First-principles data

Q: What does PW6B95-D3(BJ)//ωB97X-D3(BJ) give for the gas-phase reaction Si(CH3)3(NHSi(CH3)3) + Si(NH2)4 → Si(CH3)3(NH2) + Si(CH3)3(NHSi(NH2)3) (second reactant: a molecular model of an amino group; surface modeled: silicon nitride) (remark: not checked against measurements; part of the path wasn't followed, so the barrier may be higher)?
A: The enthalpy of the singlet transition state relative to the separated reactants at 298 K is 110.0 kJ mol⁻¹.

Q: What does ωB97M-V//r2SCAN+rVV10 give for the reaction H* + H* → H2(g) (recombinative desorption) at two top atoms that surface each other across a trough (Ga-H and N-H) on otherwise unpassivated GaN(10-10) surface (1.32 nm² slab cell) (remark: r2SCAN+rVV10 missed its lab check on barriers)?
A: The ΔE‡ is 1.61 eV, the reverse activation barrier measured from the adsorbed final state is 0.27 eV and the overall reaction barrier, maximum energy rise from any state to a subsequent state, including product desorption is 1.61 eV.

Q: What does r2SCAN ΔSCF on r2SCAN+rVV10 geometries give for an F atom (in F5W; bonded to W; F-W 1.84 Å) of reacted WF6 (split into F5W (on Hf and O) and F (on Hf)) on clean monoclinic HfO2(-111) slab (adsorbed at an areal density of 0.76/nm²) (remark: not checked against measurements; other products may be lower)?
A: The F 1s core-level shift (CLS) from the line of F bound to W in gas-phase WF6 is -3.35 eV, the F 1s binding-energy shift excluding final-state relaxation, relative to F bound to W in gaseous WF6 is -1.97 eV and the final-state contribution to the F 1s core-level shift relative to F bonded to W in gas-phase WF6 is -1.38 eV.

Task: estimate the r2SCAN+rVV10//rev-vdW-DF2 result for SiH3Cl adsorbed on Si-terminated t-WSi2(112) (remark: the same calculation in rev-vdW-DF2 missed its lab check on binding energies).
Answer: harmonic free energy of adsorption at 10 Pa and 200 °C 0.73 eV, harmonic free energy of adsorption at 10 Pa and 300 °C 0.94 eV and harmonic free energy of adsorption at 10 Pa and 400 °C 1.14 eV

Q: What does RPBE on r2SCAN+rVV10 geometries give for one Ru adatom on defective free-standing monolayer 1T-PtSe2 (one Pt vacancy) (remark: the same calculation in r2SCAN+rVV10 missed its lab check; a much deeper state that heals the lattice may be missing; a lower state that displaces an atom of the sheet isn't counted)?
A: The binding energy at the global-minimum site with respect to the free atom, positive if bound is 5.55 eV and the energy relative to an adatom on the pristine sheet at its deepest site is -2.96 eV.

Q: What does B2GP-PLYP-D3(BJ)//ωB97X-D3(BJ) give for electron-impact ion-pair formation from gas-phase HfCl(NH2) yielding HfCl⁺ and NH2⁻ (remark: not checked against measurements; the spin-orbit correction may lower a closed shell slightly too much)?
A: The thermochemical threshold Eth(0 K) is 10.92 eV.

Task: estimate the r2SCAN on r2SCAN+rVV10 geometries result for a free-standing (111) slab of monoclinic (P21/c) ZrO2 with 5 cation layers (1 O per face in a 49 Å² surface unit cell, each replaced with 2 Cl) (remark: not checked against measurements).
Answer: surface formation energy (mean of both faces, relative to the crystal and free HCl and H2O at 0 K) 0.85 J m⁻², formation energy relative to bulk monoclinic P21/c and gas-phase HCl and H2O at 0 K 263.4 meV per cation, E(products) − E(reactants) per O replaced by 2 Cl when the clean slab reacts with HCl and liberates H2O -1.500 eV and absolute vacuum-level difference between the two surfaces 0.37 eV

Task: estimate the r²SCAN result for an In atom (neighbours O at 2.13, 2.13, 2.14, 2.17 and 2.22 Å; nearest metal In at 3.19 Å; 2.17 Å from the defect) at an O vacancy (charge +1; the missing O was bonded to 3 In; nearest metals In at 1.9 Å, In at 2.1 Å, In at 2.2 Å, Zn at 3.5 Å and Zn at 3.6 Å) in amorphous indium zinc oxide with an atomic In:Zn ratio of 2:1 (remark: not checked against measurements; a learned potential made the glass; the structure isn't a minimum in HSE06; it may ionize in a larger cell; this method's Ga and In couplings were 30 to 70% too small in two measured radicals; the isotropic part lacks core polarization; this form is never the stable one in HSE06).
Answer: A_iso(¹¹⁵In) 295 MHz, ¹¹⁵In A-tensor principal value (smallest by absolute value) 283 MHz, intermediate-magnitude principal value of the ¹¹⁵In hyperfine tensor 285 MHz and ¹¹⁵In hyperfine interaction along the principal axis of strongest coupling 317 MHz

Q: What does PBE0-D3(BJ) on r2SCAN+rVV10 geometries give for the reaction S-S + HF → S-F + H-S of one molecule with one S-S bond in vitreous GeS2 (at one 2.05 Å bond picked for a low transition state and as typical, with the attacked S bonded to 1 S and 1 Ge, and the leaving S to 1 S and 1 Ge at an angle of 100° to the bond) (remark: a learned potential made the glass)?
A: The calculated electronic gap of the cell at k = 0 before the gas molecule enters is 3.29 eV, the calculated supercell band gap at Γ with the unreacted molecule nearby is 3.30 eV and the calculated band gap Eg of the simulation cell (Γ point, product) is 3.38 eV.

Task: estimate the transition-state theory on optB88-vdW//r2SCAN+rVV10 result for the reaction [C5H7O2]* + Zr(NMe2)4 → NMe2* + [C5H7O2]Zr(NMe2)3* (Zr(NMe2)4 = tetrakis(dimethylamido)zirconium) at a full inhibitor layer of acetylacetone (enol) (bound by Hacac → C5H7O2* + ½ H2; 3.4 per nm²), less one molecule per cell, on bare TiN(100) (1.78 nm² cell, gas at 10 Pa) (remark: not checked against measurements; other bonds change too; the product can fall back, so it assumes a further step that takes 1 s; with estimated vibrations).
Answer: log10 of the net rate per site in s⁻¹ at 150 °C, ignoring competing reactions -15.7, log10 of the net rate per site in s⁻¹ at 250 °C, ignoring competing reactions -16.4 and log10 of the net rate per site in s⁻¹ at 350 °C, ignoring competing reactions -17.0

Q: What does ωB97X-D3(BJ) give for the gas-phase reaction WCl5 + Si(OCH3)(OSiH3)3 → W(OSi(OSiH3)3)Cl4 + CH3Cl (second reactant: a molecular model of a methoxy group; surface modeled: silica)?
A: The W-O distance (new bond, first product) is 1.79 Å, the MBO of the newly formed W–O bond in product 1 is 1.28, the Hirshfeld partial charge on the W atom of the first product is 0.61 e, the interatomic distance R(C-Cl) of the newly created bond in the second product is 1.77 Å, the C–Cl Mayer bond order in the second product (new bond) is 0.97 and the C Hirshfeld charge (product 2) is -0.08 e.

Q: What does ωB97M-V/SMD//B3LYP-D4 with 12 explicit outer waters give for SiO(C2H5O2)(OH)2⁻ (aq) (tetrahedral, singlet, ligand bound by 1 alcohol O, protonated at alcohol O; ligand, in any protonation state: ethylene glycol)?
A: The net IAO charge on the outer-sphere waters is -0.34 e.

Q: What does HSE give for Cr on Al's site in AlSb (space group F-43m)?
A: The d_min(Cr–Sb), q = +1 is 2.69 Å, the magnitude of the Cr displacement from its lattice site for defect charge +1 is 0.12 Å, the d_min(Cr–Sb), q = 0 is 2.67 Å, the magnitude of the Cr displacement from its lattice site for defect charge 0 is 0.06 Å, the d_min(Cr–Sb), q = -1 is 2.68 Å and the magnitude of the Cr displacement from its lattice site for defect charge -1 is 0.01 Å.

Task: estimate the r2SCAN+rVV10 result for a short-circuited metal-insulator-metal stack (metal: Pt(110), insulator: wurtzite AlN(0001)) (8 cation planes thick, fcc Pt strained to fit the film, abrupt single-domain model, at the interface that the polarization points toward) (remark: not checked against measurements; an electrode reconstructed).
Answer: surface density of contacts between the film's Al and the electrode's Pt 12.0 per nm², minimum Al(film)–Pt(electrode) interatomic distance d_min 2.45 Å and average contact length d_avg from aluminum in the film to platinum in the electrode 2.47 Å

Q: What does RPBE give for the Al adatom on Al-terminated D513 Ni2Al3(0001) (lowest-energy termination, no surface reconstruction) (remark: not checked against measurements; this ideal face wouldn't be stable in equilibrium)?
A: The effective formation energy, measured from the perfectly stoichiometric bulk crystal at 300 °C is -0.03 eV.

Q: What does PBE0-D3(BJ) on r2SCAN+rVV10 geometries give for one CH4 molecule in densified glassy SiO2 (most stable location in one simulation box, center-to-nearest-atom distance in undisturbed glass: 2.84 Å, shortest contact: H···O 2.25 Å) (remark: not checked against measurements; the glass is a bond-switching model)?
A: The binding energy of the dissolved species in the host (free gas as zero, negative if bound) is 0.15 eV.

Q: What does rev-vdW-DF2 give for the reaction SiH3N(CH3)2* → SiH2N(CH3)2* + H* on Si-terminated C49-TiSi2(021) (axes a < c < b) (remark: the surface itself rearranges)?
A: The Si–H distance in the transition state, breaking bond is 2.10 Å, the magnitude of the TS imaginary frequency with the slab atoms held fixed is 377 cm^-1, the total net Bader charge of the adsorbed species in the TS geometry is -1.03 e and the ZPVE correction to the forward barrier height is -0.06 eV.

Q: What does transition-state theory on HSE06-D3(BJ)//r2SCAN+rVV10 give for tricarbonyl(trimethylenemethane)ruthenium adsorbed on a full inhibitor layer of bis(dimethylamino)dimethylsilane (bound by SiMe2(NMe2)2 + H* → SiC4H12N* + C2H7N; 2.0 per nm²), less one molecule per cell, on β-Si3N4(0001) slab carrying 6.0 OH and 6.0 NH surface groups per nm² (lateral cell area: 1.50 nm²) (remark: not checked against measurements; the slab has a lower form; with estimated vibrations)?
A: The Arrhenius Ea for molecular desorption at 250 °C is 0.69 eV, the log10[k_des,mol (s⁻¹)] at 150 °C is 9.3, the log10[k_des,mol (s⁻¹)] at 250 °C is 10.9 and the log10[k_des,mol (s⁻¹)] at 350 °C is 12.0.

Task: estimate the RPBE//r2SCAN+rVV10 result for the etch step (*Si)2(*SiCl)SiCl + NH3(g) → (*Si)2(*SiCl)Si(NH2) + HCl(g) (NH3 replacing Cl) on Si(100)-2×1 with the dangling bond of every dimer atom saturated by one Cl (periodic slab with a lateral area of 1.18 nm²) (remark: not checked against measurements).
Answer: adsorption energy ΔE_ads of the unreacted species (more negative = more strongly bound) 0.47 eV, overall reaction energy (isolated reactants to isolated products) 0.40 eV, energy change on forming the adsorbed products from the separated reactants 0.48 eV and desorption energy E_des of the volatile product -0.08 eV

Task: estimate the HSE result for an O atom (bonded to 2 Si at 1.64 to 1.65 Å with an angle of 141°; 0.4 Å into the Si from the interface) in a stack of Si(001) with an overlayer of SiO2 (model 3) (remark: one small model of the interface).
Answer: q_IAO(O) in the ground state -0.88 e

Task: estimate the r2SCAN+rVV10 result for SiMe3(OEt) adsorbed on bare Ru(0001) (associative (non-dissociative) adsorption at 0.99 nm⁻²) (remark: at best metastable, as a reacted form is lower in r2SCAN+rVV10).
Answer: minimum O-Ru distance between adsorbate O and surface Ru 2.36 Å, largest change in Si–O bond distance upon adsorption 0.041 Å, largest change in C–H bond distance upon adsorption 0.027 Å and largest change in C–O bond distance upon adsorption 0.024 Å

Q: What does ωB97M-V//ωB97X-D3(BJ) give for the gas-phase dissociative ionization e⁻ + Nb(NtBu)(OH)2 → Nb(NtBu)(OH)⁺ + OH + 2 e⁻ (remark: not checked against measurements)?
A: The thermochemical threshold Eth(0 K) is 11.65 eV.

Task: estimate the r²SCAN result for the Σ27 (115)[1-10] symmetric tilt grain boundary in fcc Cu (remark: this method missed its lab check; may depend on the cell's size).
Answer: excess energy of the grain boundary per unit area 0.767 J m⁻² and excess volume per unit interface area 0.10 Å

Q: What does r²SCAN give for Gd- and Nb-codoped o-HfO2 (Pca2₁), Gd at 12.5% and Nb at 12.5% of the cation sublattice (relaxed lattice parameters and positions (zero stress), one Hf24Gd4Nb4O64 SQS, no configurational averaging) (remark: not checked against measurements)?
A: The BH is 183 GPa and the isotropic aggregate shear modulus, (GV + GR)/2 is 101 GPa.

Q: What does HSE give for a tantalum interstitial defect in CuAu-ordered Ga0.5Al0.5As (ordered alloy)?
A: The d_min(Ta–Ga), q = +2 is 2.66 Å, the d_min(Ta–Ga), q = +1 is 2.58 Å and the d_min(Ta–Ga), q = 0 is 2.54 Å.

Task: estimate the r2SCAN ΔSCF on r2SCAN+rVV10 geometries result for a Ru atom (in O2Ru; bonded to 2 O, and to 4 Mo of the surface) of reacted RuO4 (split into ORu (on Mo) and 3 × O (on Mo)) on uncovered (110) face of molybdenum (adsorbed at an areal density of 0.89/nm²) (remark: not checked against measurements; other products may be lower; less sure for a transition metal in a compound).
Answer: Ru 3d5/2 binding energy shift relative to Ru bonded to 4 O in gas-phase RuO4, with the work function of the adsorbate-free surface added -11.77 eV, initial-state component of the Ru 3d5/2 XPS chemical shift with respect to Ru coordinated by 4 O in gaseous RuO4, after addition of the adsorbate-free substrate's work function -7.45 eV and screening contribution to the Ru 3d5/2 binding energy shift with respect to Ru bound to 4 O in gaseous RuO4, with the work function of the adsorbate-free surface added -4.32 eV

Q: What does HSE06 on r2SCAN geometries give for an O atom (bonded to 2 In and 1 Ga; 3.22 Å from the defect) at an O vacancy (charge 0; the missing O was bonded to 2 In and 1 Ga; nearest metals In at 1.6 Å, In at 1.8 Å, Ga at 2.2 Å, Ga at 3.6 Å and Ga at 3.7 Å) in amorphous indium gallium oxide with an atomic In:Ga ratio of 1:1 (remark: such values missed their lab check; a learned potential made the glass)?
A: The NQCC C_Q for ¹⁷O is 5.10 MHz.

Task: estimate the rev-vdW-DF2 result for substitutional Nb on the Mo site next to S vacancy in freestanding 2H-MoS2 monolayer (remark: not checked against measurements).
Answer: formation energy when neutral (from bcc Nb, bcc Mo and α-S) 2.47 eV

Q: What does optB88-vdW//rev-vdW-DF2 give for the Ta(NH3)I2*-to-Ta(NH2)(HI)I* step on an ε-TaN(10-11) slab terminated by N atoms (remark: the same calculation in rev-vdW-DF2 missed its lab check; the barrier may be far too high, as the path may not begin at the reactant's lowest pose; only an estimate, as no saddle converged)?
A: The reaction barrier measured from the adsorbed reactant is 1.98 eV.

Task: estimate the r²SCAN result for an O atom (bonded to 2 In and 1 Ga; 1.67 Å from the defect) at an O vacancy holding two H (charge +2; as one H on metal and a hydroxyl; the missing O was bonded to 1 In and 3 Ga; nearest metals Ga at 1.9 Å, Ga at 2.2 Å, Ga at 2.3 Å, In at 2.5 Å and Ga at 3.6 Å) in amorphous indium gallium oxide with an atomic In:Ga ratio of 1:5 (remark: not checked against measurements; a learned potential made the glass; without the cell's charged background, about 0.2 eV higher per unit of positive charge; with the core hole its sign may differ).
Answer: initial-state ΔBE(O 1s) vs. the O mean in the defect-free film 0.37 eV and defect-induced initial-state shift in the O 1s binding energy of the same atom 0.70 eV

Task: estimate the transition-state theory on CCSD(T)//PBE0-D3(BJ) result for the gas-phase reaction SnH3(NHtBu) → SnH3(NH2) + Me2C=CH2 (remark: not checked against measurements).
Answer: lg(k∞/s⁻¹) at T = 200 °C -17.1, lg(k∞/s⁻¹) at T = 300 °C -11.7 and lg(k∞/s⁻¹) at T = 400 °C -7.9

Task: estimate the GGA-PBEsol result for the band of the O-H stretch of OH bonded to three Zn (6 modes per cell) on hydroxylated w-ZnO(0001) with a bridging OH density of 5.6 nm⁻² (lateral cell size 1.1 nm²) (remark: not checked against measurements; the slab has an unscreened polarization field; rough, from few k-points).
Answer: in-plane infrared intensity Ix + Iy per cell 2.9 km/mol